DFT results

Formula & Space group & System & Method & Remark & Result \\
\hline
V$_2$WSi$_6$ & No. 21 & +2% uniaxial strain along [001] & DFT-LDA & - & density of states within about 0.2 eV of the Fermi energy 0.520 states/eV per atom \\
VRu2NbN4 & P3m1 & - & DFT (PBEsol) & - & volume 9.7 Å^3/atom \\
LaIrCoSi$_2$ & No. 119 & - & SCAN & doubtful: it includes the strain energy of another functional's geometry & ΔE$_f$ -0.91 eV atom⁻¹ \\
ordered PbS$_{0.4}$Se$_{0.2}$Te$_{0.4}$ & No. 107 & +3% biaxial strain in the (110) plane, other dimensions held & HSE06 hybrid DFT & - & theoretical minimum direct band gap 1.162 eV \\
Zr$_3$InN & No. 221 & - & HSE06 hybrid DFT & - & theoretical VBM–CBM gap 0.00 eV \\
Sc$_2$Y$_2$GaSb$_5$ & No. 166 & - & DFT (PBEsol) & - & ΔE$_f$ -0.78 eV atom⁻¹ \\
Pb$_2$NiO$_3$F & No. 129 & - & DFT (PBEsol) & doubtful & ΔE$_f$ -1.21 eV atom⁻¹ \\
ZnTiBr6 & R-3 & - & DFT-LDA & doubtful: it includes the strain energy of another functional's geometry & ΔE$_f$ -1.28 eV atom⁻¹ \\
RbKHgTe & No. 216 & - & DFT-LDA & - & C44 14.67 GPa; VRH Poisson's ratio 0.276; isotropic aggregate V$_P$ 2.504 km s⁻¹; transverse sound velocity v$_t$ of the polycrystalline aggregate 1.393 km s⁻¹; Debye temperature derived from elastic moduli 143.2 K \\
TaNbCN & No. 5 & - & MS-PBEl & doubtful: it includes the strain energy of another functional's geometry & ΔE$_f$ -0.74 eV atom⁻¹ \\
NbZn$_2$In & No. 123 & - & WC & - & density of states within about 0.2 eV of the Fermi energy 0.241 states/eV per atom; Fermi velocity averaged over the Fermi surface 6.718 10⁵ m/s \\
MnNi$_2$Al$_3$ & No. 123 & - & SevenNet-l3i5 (machine-learned potential) & not the ground state & C44 91.01 GPa; VRH Poisson's ratio 0.339; isotropic aggregate V$_P$ 6.735 km s⁻¹; transverse sound velocity v$_t$ of the polycrystalline aggregate 3.327 km s⁻¹; Debye temperature derived from elastic moduli 480.6 K \\